Calculated properties

r2SCAN+rVV10//rev-vdW-DF2 run on scission of surface-bound CHCHCHCHCHCO into surface-bound CHCHCHCHCH and CO on Rh(100) (remark: the same calculation in rev-vdW-DF2 missed its lab check) finished: transition-state energy relative to the adsorbed reactant = 0.82 eV
HSE06-D3(BJ) on r2SCAN+rVV10 geometries run on bilayer of GaSe-type Ga2SSe (Se-Ga-Ga-S from the bottom) on GaS in AbbA BccB stacking, site order bottom to top, uppercase = anion, coherently strained layers (remark: not checked against measurements) finished: dipole potential step (upper vacuum relative to lower vacuum) = -220.2 mV
r2SCAN run on amorphous In-Ga oxide (In:Ga = 1:2), O atom (of a hydroxyl; neighbours Ga at 1.94 Å (which has 4 O), In at 2.13 Å (6 O); H at 0.984 Å; 0.98 Å from the defect) at interstitial H (charge -1; as a hydroxyl; nearest metals Ga at 2.5 Å, In at 2.6 Å, Ga at 2.8 Å, In at 2.9 Å and Ga at 2.9 Å) (remark: such values missed their lab check; a learned potential made the glass; metals trap two of the electrons, and in HSE06 such forms are almost never as stable as charge +1; includes a lasting rearrangement of the glass) finished: ¹⁷O quadrupolar coupling constant C_Q = 6.89 MHz, asymmetry parameter η of the electric field gradient tensor = 0.55
LAK on r2SCAN geometries run on amorphous oxide of In and Ga in the atomic ratio 3:1, O atom (bonded to 4 In; 3.46 Å from the defect) at an O vacancy holding one H (charge -1; as H on metal; the missing O was bonded to 4 In; nearest metals In at 1.7 Å, In at 2.3 Å, In at 2.4 Å, In at 2.7 Å and In at 3.2 Å) (remark: such values missed their lab check; a learned potential made the glass; it may ionize in a larger cell; metals trap two of the electrons, and in HSE06 such forms are almost never as stable as charge +1; the sign means little, as η is near 1) finished: ¹⁷O quadrupolar coupling constant C_Q = 2.05 MHz
transition-state theory with Eckart tunneling on ωB97M-V//ωB97X-D3(BJ) run on gas-phase reaction Nb(CH3O)5 + N2H4 → Nb(NH2NH)(CH3O)4 + CH3OH (remark: this method missed its lab check on rates) finished: log₁₀ reaction probability per collision (100 °C, high-pressure limit) = -8.1, log₁₀ reaction probability per collision (200 °C, high-pressure limit) = -7.6, log₁₀ reaction probability per collision (300 °C, high-pressure limit) = -7.3, log₁₀ reaction probability per collision (400 °C, high-pressure limit) = -7.0
r2SCAN with HSE06 band edges run on HfZrO4 (P-1), interstitial Co, an ordered alloy, with the pure elements as reservoirs (remark: a lower state may be missing; not checked against measurements) finished: defect formation energy at mid-gap = 1.74 eV, defect charge state q (EF at midgap) = 2 e
rev-vdW-DF2 on r2SCAN+rVV10 geometries run on amorphous phase of CaMgSi2O6, one H2 molecule, most stable site in a single supercell, center 2.4 Å from the nearest unperturbed host atom, shortest guest–host distance d(H–O) = 2.18 Å (remark: not checked against measurements; a learned potential made the glass) finished: solution energy E_sol (gas-phase reference, negative = bound) = 0.08 eV
r2SCAN run on non-crystalline In–Ga–Zn oxide with [In]:[Ga]:[Zn] = 3:2:1, O atom (bonded to 2 In and 1 Ga at 1.84 to 2.15 Å), defect-free, melt-quenched sample 3 (remark: such values missed their lab check; a learned potential made the glass) finished: ¹⁷O quadrupolar coupling constant C_Q = 4.60 MHz, asymmetry parameter η of the electric field gradient tensor = 0.31